First-principles data

| crystal | system | theory | remark | result |
|---|---|---|---|---|
| clean (0001) surface of cobalt | reaction Ru(tmm)(CO)3 → Ru(tmm)(CO)2* + CO* (Ru(tmm)(CO)3 = tricarbonyl(trimethylenemethane)ruthenium) at a full inhibitor layer of butylphosphonic acid (bound by BuPO3H2 → PC4H10O3* + ½ H2; 5.4 per nm²), 1.47 nm² cell | optB88-vdW//r2SCAN+rVV10 | not checked against measurements; a surface atom is drawn up, over an unknown barrier; from a constrained structure, not a true saddle | transition-state energy (relative to the separated reactants) 3.98 eV; activation barrier (from the adsorbed state) 4.43 eV; shift of the transition-state energy by the inhibitor (inhibited less uninhibited surface, each at its best site) 6.20 eV |
| clean (110) surface of tungsten | reaction C4H10N* + H2 → BuNH2 + H* at a full inhibitor layer of butylamine (bound by BuNH2 → C4H10N* + ½ H2; 6.1 per nm²), 1.48 nm² cell | rev-vdW-DF2//r2SCAN+rVV10 | r2SCAN+rVV10 missed its lab check on layers' densities and losses; a higher saddle may lie on the way | transition-state energy (relative to the separated reactants) 0.51 eV; largest barrier from a minimum on the path itself 1.79 eV |
| clean TiN(100) | reaction Ru(cymene)(chd) → Ru(chd)* + cymene* (Ru(cymene)(chd) = (1,3-cyclohexadiene)(p-cymene)ruthenium) at a full inhibitor layer of acetylacetone (enol) (bound by Hacac → C5H7O2* + ½ H2; 3.4 per nm²), less one molecule per cell,, 1.78 nm² cell | rev-vdW-DF2//r2SCAN+rVV10 | not checked against measurements; from a constrained structure, not a true saddle | transition-state energy (relative to the separated reactants) 4.89 eV; shift of the transition-state energy by the inhibitor (inhibited less uninhibited surface, each at its best site) 4.86 eV |
| amorphous HfO2 with 6.7 OH per nm² | reaction O-[C6H12BO2]* + HfCl4 → O-HfCl3* + [C6H12BO2]Cl at a full inhibitor layer of pinacolborane (bound by HBpin + H* → BC6H12O2* + H2; 3.3 per nm²), 1.19 nm² cell | HSE06-D3(BJ)//r2SCAN+rVV10 | not checked against measurements; a surface atom is drawn up, over an unknown barrier; an unconfirmed saddle; includes a rearrangement of the surface; one patch of a glass that a learned potential made; other bonds change too; the top may be a constrained point on the way into the layer | transition-state energy (relative to the separated reactants) 1.08 eV; activation barrier (from the adsorbed state) 1.59 eV |
| β-Si3N4(0001) with 6.0 OH and 6.0 NH per nm², carrying the product of O-H* + Mo(NMe2)4 → O-Mo(NMe2)3* + HNMe2 | reaction Mo(NMe2)3* + H2 → MoH(NMe2)2* + HNMe2, 1.50 nm² cell | HSE06-D3(BJ)//r2SCAN+rVV10 | not checked against measurements; the precursor's own reaction is doubtful; the slab has a lower form | transition-state energy (relative to the separated reactants) 1.14 eV; reaction energy (from the separated reactants to the adsorbed products) 0.21 eV; reaction energy (from the separated reactants to the separated products) 0.73 eV; desorption energy of the gaseous product 0.52 eV |
| clean (0001) surface of ruthenium | reaction C4H10N* + H2 → BuNH2 + H* at a full inhibitor layer of butylamine (bound by BuNH2 → C4H10N* + ½ H2; 2.5 per nm²), 1.57 nm² cell | optB88-vdW//r2SCAN+rVV10 | r2SCAN+rVV10 missed its lab check on layers' densities and losses; a lower path may exist | transition-state energy (relative to the separated reactants) 0.31 eV; largest barrier from a minimum on the path itself 0.49 eV |
| amorphous Al2O3 slab terminated by 7.2 F per nm² | reaction [C6H6N]H* + Hf(NMe2)4 → [C6H6N]Hf(NMe2)3* + HNMe2 (Hf(NMe2)4 = tetrakis(dimethylamido)hafnium) at a full inhibitor layer of aniline (bound by aniline → aniline*; 0.9 per nm²), 1.11 nm² cell | optB88-vdW//r2SCAN+rVV10 | not checked against measurements; an unconfirmed saddle; one patch of a glass that a learned potential made; the slab has a lower form | transition-state energy (relative to the separated reactants) -1.20 eV; activation barrier (from the adsorbed state) 0.48 eV |
| a-SiO2 slab with 4.1 surface OH per nm² | reaction O-[C5H10F3Si]* + HfCl4 → O-HfCl3* + [C5H10F3Si]Cl at a full inhibitor layer of (dimethylamino)dimethyl(3,3,3-trifluoropropyl)silane (bound by SiMe2(C2H4CF3)(NMe2) + H* → SiC5H10F3* + C2H7N; 2.1 per nm²), 1.45 nm² cell | rev-vdW-DF2//r2SCAN+rVV10 | not checked against measurements; one patch of a glass that a learned potential made; the slab has a lower form | transition-state energy (relative to the separated reactants) 1.58 eV; activation barrier (from the adsorbed state) 1.99 eV; reaction energy (from the separated reactants to the adsorbed products) 0.02 eV; reaction energy (from the separated reactants to the separated products) 0.60 eV |
| hydroxylated hexagonal La2O3(0001), with 10.0 OH per nm² | reaction O-H* + HfCl4 → O-HfCl3* + HCl at a full inhibitor layer of butanethiol (bound by BuSH + OH* → C4H9S* + H2O; 5.8 per nm²), less one molecule per cell,, 1.20 nm² cell | HSE06-D3(BJ)//r2SCAN+rVV10 | not checked against measurements; from a constrained structure, not a true saddle; the slab has a lower form; the surface has many forms, and lower ones may exist; the true top may be higher | transition-state energy (relative to the separated reactants) -0.35 eV; activation barrier (from the adsorbed state) 0.32 eV; shift of the transition-state energy by the inhibitor (inhibited less uninhibited surface, each at its best site) 2.40 eV |
| Cl/Si0.5Ge0.5(100)-(2×1) (two Cl per dimer, one on each atom) | reaction PH2(tBu) → PH(tBu)* + H* (PH2(tBu) = (tert-butyl)phosphine), 1.22 nm² cell | optB88-vdW//r2SCAN+rVV10 | r2SCAN+rVV10 missed its lab check on barriers; one random arrangement of the alloy | transition-state energy (relative to the separated reactants) 0.63 eV |
| bare Cu(111) | reaction [C8H18O3P]* + Ru(tmm)(CO)3 → [C8H18O3P]Ru(tmm)(CO)2* + CO (Ru(tmm)(CO)3 = tricarbonyl(trimethylenemethane)ruthenium) at a full inhibitor layer of octylphosphonic acid (bound by OctPO3H2 → PC8H18O3* + ½ H2; 5.4 per nm²), 1.48 nm² cell | optB88-vdW//r2SCAN+rVV10 | not checked against measurements; an inhibitor lifts off the surface, over an unknown barrier; from a constrained structure, not a true saddle | transition-state energy (relative to the separated reactants) 6.20 eV; activation barrier (from the adsorbed state) 6.65 eV |
| a-MoO3 with 4.1 OH/nm² (Mo native oxide model) | reaction O-H* + Ru(EtCp)2 → O-Ru(EtCp)* + EtCpH (Ru(EtCp)2 = bis(ethylcyclopentadienyl)ruthenium) at a full inhibitor layer of 3-hexyne (bound by hexyne + H* → C6H11*; 2.7 per nm²), 1.46 nm² cell | r2SCAN+rVV10 | not checked against measurements; a higher saddle may lie on the way; a lower path may exist; from a constrained structure, not a true saddle; one patch of a glass that a learned potential made | transition-state energy (relative to the separated reactants) 1.67 eV; activation barrier (from the adsorbed state) 2.35 eV; shift of the transition-state energy by the inhibitor (inhibited less uninhibited surface, each at its best site) 1.80 eV |
| clean (110) surface of molybdenum | reaction [C7H5O2]* + MoO2Cl2 → Cl* + [C7H5O2]MoO2Cl* at a full inhibitor layer of benzoic acid (bound by PhCOOH → C7H5O2* + ½ H2; 2.0 per nm²), 1.54 nm² cell | rev-vdW-DF2//r2SCAN+rVV10 | not checked against measurements; a lower path may exist; from a constrained structure, not a true saddle; the top may be a constrained point on the way into the layer | transition-state energy (relative to the separated reactants) -0.50 eV |
| OH-covered wurtzite CoO(0001) (5.7 bridging OH/nm²) as a model for the native oxide on Co | reaction O-H* + Ru(tmm)(CO)3 → O-Ru(CO)3(tmm·H)* (Ru(tmm)(CO)3 = tricarbonyl(trimethylenemethane)ruthenium) at a full inhibitor layer of butanethiol (bound by BuSH + OH* → C4H9S* + H2O; 5.7 per nm²), less one molecule per cell,, 1.40 nm² cell | r2SCAN+rVV10 | not checked against measurements; a higher saddle may lie on the way; from a constrained structure, not a true saddle | transition-state energy (relative to the separated reactants) 2.47 eV; activation barrier (from the adsorbed state) 2.98 eV; shift of the transition-state energy by the inhibitor (inhibited less uninhibited surface, each at its best site) 2.27 eV |